Computed values

Within G0W0 from r2SCAN + r2SCAN relaxation energies, P on Zr's site in ZrSiO4 [I41/amd] (remark: a charge may not be stable; an unsure finite-size correction; the carriers may be the host's own; the host's gap may be too narrow; not converged with the cell's size; not checked against measurements) is found to have a transition level above valence band (-2/-3) of 6.54 eV.